First-principles data

La6Y5ScO18 (P2_1/c) / r2SCAN / magnetic moment per atom 0.0 Bohr magnetons per atom
TlNi3ScHf3Te8 (Cm) / r2SCAN / magnetic moment per atom 0.0 Bohr magnetons per atom
ZnAlNOF6 (Pnma) / r2SCAN+rVV10 / magnetic moment per atom 0.0 Bohr magnetons per atom
BaCdPF (P4/nmm) / r2SCAN / magnetic moment per atom 0.0 Bohr magnetons per atom